## Al<sub>2</sub>AsP (R-3m), +2.4% biaxial strain in the (0001) plane
PET-OMat-S (machine-learned potential) results
energy relative to the unstrained cell: 9.850 meV/atom
mean in-plane stress, positive in tension: 3.702 GPa

## HgLaMg<sub>2</sub>P<sub>3</sub> (P6<sub>3</sub>/mmc), +1.2% uniaxial strain along [11-20]
DFT-PBEsol results
remark: doubtful: differences from other cells or methods may come from unequal k-meshes, smearings or other settings
lowest optical phonon at the zone centre (negative if imaginary): 18.85 cm⁻¹

## Cd<sub>2</sub>CsKPo<sub>2</sub>S (Cm), +1.2% biaxial strain in the (001) plane
DFT-PBEsol results
energy relative to the unstrained cell: 0.948 meV/atom
mean in-plane stress, positive in tension: 0.373 GPa

## Ca<sub>6</sub>Se<sub>8</sub>Zr (Fm-3m), +2.4% biaxial strain in the (111) plane
DFT-PBEsol results
static permittivity: 15

## GeSi<sub>9</sub> (Imm2)
DFT-PBEsol results
bulk modulus: 91 GPa

## CN<sub>2</sub>Zn (R-3m)
DFT-PBEsol results
elastic constant C44: 10.76 GPa
highest zone-centre vibration of the computed cell: 2073 cm⁻¹
Poisson's ratio (Hill average): 0.378

## Pb2AlNbO6 (I4/m)
SevenNet-l3i5 (machine-learned potential) results
bulk modulus: 169 GPa

## LiNSeTh (R-3m), +6.75% shear strain between [11-20] and [1-100]
hybrid DFT (HSE06) results
mean distance to the nearest neighbour: 2.406 Å
shortest distance from Se to its first shell of neighbours: 2.474 Å
longest distance from Se to its first shell of neighbours: 2.608 Å

## PNO (I212121), -0.8% uniaxial strain along [100]
DFT (r2SCAN) results
lowest optical phonon at the zone centre (negative if imaginary): 231.9 cm⁻¹
mean electronic relative permittivity: 3.054
long-wavelength refractive index (mean over directions): 1.748

## S<sub>2</sub>Se<sub>2</sub>Sn<sub>5</sub>Te (R3m)
optB88-vdW results
remark: doubtful: it includes the strain energy of another functional's geometry
energy of formation: -0.5 eV/atom

## CoInRuSc (F-43m)
rSCAN results
remark: doubtful: it includes the strain energy of another functional's geometry
energy of formation: -0.2 eV/atom

## O<sub>2</sub>Ti-II (Pbcn)
DFT (r2SCAN) results
static permittivity: 65
measured: O2Ti (rutile, P42/mnm): static permittivity = 100 (ceramic)

## MnPt (P4/mmm), +1.6% uniaxial strain along [001], other dimensions held
DFT (r2SCAN) results
remark: doubtful: the run may have ended in a false, metastable or unconverged electronic or spin state
density of states within about 0.4 eV of the Fermi level: 0.348 states/eV per atom
highest zone-centre vibration of the computed cell: 214.3 cm⁻¹
largest spin moment on one atom: 4.138 μB
measured: unstrained MnPt (tetragonal, P4/mmm): ordered moment = 4.3 μB (for Mn, 290 K)

## CuPS3 (P42/mnm), +1.2% uniaxial strain along [001]
r2SCAN+D4 results
volume: 20 Å³/atom

## CaSnZn (P6<sub>3</sub>/mmc)
hybrid DFT (HSE06) results
remark: doubtful: it includes the strain energy of another functional's geometry
energy of formation: -0.5 eV/atom

## BaGe<sub>2</sub>PtSb (Fmm2)
DFT-PBEsol results
density of states within about 0.4 eV of the Fermi level: 0.270 states/eV per atom
highest zone-centre vibration of the computed cell: 232.0 cm⁻¹